PBEsol run on tetragonal SrZnGaGe₂ [I-4m2, no. 119], on the lattice of SrMgGaGe2 finished: N(E) within ~0.2 eV of E_F = 0.355 states/eV per atom, Drude plasma energy ħω_p averaged over directions = 4.957 eV, ab-plane unscreened plasma frequency = 4.407 eV, c-axis Drude plasma frequency = 5.906 eV, product of resistivity and electron mean free path, averaged over directions = 16.40 10⁻¹⁶ Ω m², resistivity–mean free path product in the basal plane = 19.77 10⁻¹⁶ Ω m²
PBEsol run on tetragonal KNaCdTe₂ [I-4m2, no. 119] finished: C13 = 9.82 GPa, C33 = 35.13 GPa, C44 = 0.92 GPa, Poisson's ratio (Hill) = 0.382
PBEsol run on monoclinic BaAg₂SnS₂Te₂ [C2, no. 5] finished: formation enthalpy = -0.62 eV atom⁻¹
PBEsol run on rhombohedral BaRh₂In [R-3m, no. 166] finished: product of resistivity and electron mean free path, averaged over directions = 15.71 10⁻¹⁶ Ω m², resistivity–mean free path product in the basal plane = 11.61 10⁻¹⁶ Ω m², ρ_0λ along c = 53.71 10⁻¹⁶ Ω m², Poisson's ratio (Hill) = 0.322, polycrystalline longitudinal sound velocity = 3.730 km s⁻¹, speed of sound (shear waves, polycrystal) = 1.913 km s⁻¹
mBEEF run on monoclinic TiGeSi [C2/c, no. 15] finished: N(E) within ~0.2 eV of E_F = 0.354 states/eV per atom
r²SCAN run on orthorhombic Ca₅TeSe₄ [Immm, no. 71], at 1 GPa finished: distance from tellurium to the furthest atom in its first coordination sphere = 3.107 Å, volume strain ε_V = -1.946 %
PBEsol+D3 run on orthorhombic Ga₂AlAs₃ [Cmc2₁, no. 36] finished: theoretical band gap = 1.07 eV
PBEsol run on Sn4Ge2Si3C3 [Cm] finished: empirical-model Hv = 6.381 GPa, polycrystalline longitudinal sound velocity = 5.191 km s⁻¹, speed of sound (shear waves, polycrystal) = 2.827 km s⁻¹, Θ_D (elastic) = 349.5 K
r²SCAN run on orthorhombic YPd [Cmcm, no. 63] finished: lattice parameter a = 3.714 Å, b lattice parameter = 10.49 Å, lattice constant c = 4.578 Å, crystallographic density D_x = 7.276 g/cm³, mean nearest-neighbour distance = 2.909 Å
PBEsol run on tetragonal Mn₃NiN [P-4m2, no. 115] finished: C33 = 341.6 GPa, C44 = 74.96 GPa, highest zone-center phonon frequency of the computed cell = 739.4 cm⁻¹, largest local spin magnetic moment μ_spin = 2.211 Bohr magnetons, Poisson's ratio (Hill) = 0.260, polycrystalline longitudinal sound velocity = 6.294 km s⁻¹
PBEsol run on trigonal ZnSiN₂ [P3m1, no. 156], at 9 GPa finished: average volume per atom = 10.0 Å3/atom
r²SCAN+rVV10+SOC run on TaNbCu3Al3 [P4mm] finished: average volume per atom = 14.5 Å3/atom